With PBEsol (partly with r2SCAN force constants) + T-matrix and Boltzmann transport, we obtain for vanadium at a substitutional site in Si-I (defect conc. 1E20/cm3, q = -1, 2 unpaired e⁻, excl. free-carrier scattering) (remark: the same calculation in r2SCAN missed its lab check on dopants that give free carriers; leaves out scattering by the defect's spin or reorientation; from a small supercell, whose images affect the defect strongly) a phonon thermal conductivity at 200 K of 99.5 W/m·K, a phonon thermal conductivity at 400 K of 52.1 W/m·K and a phonon thermal conductivity at 600 K of 36.0 W/m·K.

With PBEsol (partly with r2SCAN force constants) + T-matrix and Boltzmann transport, we obtain for As on Ga's site in alpha-Ga2O3 in R-3c (charge +2, no free-carrier scattering, 1e20 defects/cm³, averaged over directions) (remark: the same calculation in r2SCAN missed its lab check on dopants that give free carriers; the defect's scattering is probably a little low) a phonon thermal conductivity at 200 K of 23.9 W/m·K, a phonon thermal conductivity at 400 K of 10.5 W/m·K and a phonon thermal conductivity at 600 K of 6.89 W/m·K.

Calculations on Al(i) in 4H-CSi in P6_3mc, no. 186 (4H polytype, +3 charge state, defect concentration 1×10²⁰ cm⁻³, free-carrier scattering neglected, directionally averaged) with PBEsol (partly with r2SCAN force constants) + T-matrix and Boltzmann transport (remark: the same calculation in r2SCAN missed its lab check on dopants that give free carriers; the defect's scattering is probably a little low) yield a phonon thermal conductivity at 200 K of 468 W/m·K, a phonon thermal conductivity at 400 K of 174 W/m·K and a phonon thermal conductivity at 600 K of 111 W/m·K.

Calculations on Ta(i) in wurtzite AlN in P6_3mc, no. 186 (direction-averaged, q = +5, n_def = 1e20 cm⁻³, carrier-phonon scattering not included) with PBEsol (partly with r2SCAN force constants) + T-matrix and Boltzmann transport (remark: the same calculation in r2SCAN missed its lab check on dopants that give free carriers; the defect's scattering is probably a little low) yield a phonon thermal conductivity at 200 K of 79.3 W/m·K, a phonon thermal conductivity at 400 K of 55.8 W/m·K and a phonon thermal conductivity at 600 K of 45.2 W/m·K.

Calculations on Si(Ga) in ZnInGaO4 (zinc indium gallium oxide) in R3m, no. 160 (ordered cell, q = +1, no phonon-electron scattering, n_def = 1e20 cm⁻³, isotropic average) with HSE06 (partly with r2SCAN force constants) + T-matrix and Boltzmann transport (remark: the same calculation in r2SCAN missed its lab check on dopants that give free carriers; the defect's scattering is probably a little low; the real, disordered material conducts heat much less well) yield a phonon thermal conductivity at 200 K of 41.1 W/m·K, a phonon thermal conductivity at 400 K of 17.0 W/m·K and a phonon thermal conductivity at 600 K of 10.8 W/m·K.

With r2SCAN + T-matrix and Boltzmann transport, we obtain for Au on Si's site in beta-Si3N4 in P63/m (charge -3, Au relaxed off the site, no free-carrier scattering, 1e20 defects/cm³, averaged over directions) (remark: this method missed its lab check on dopants that give free carriers; the defect's scattering is probably a little low; this method makes the pure crystal's conductivity far too high) a phonon thermal conductivity at 200 K of 45.8 W/m·K, a phonon thermal conductivity at 400 K of 35.1 W/m·K and a phonon thermal conductivity at 600 K of 28.9 W/m·K.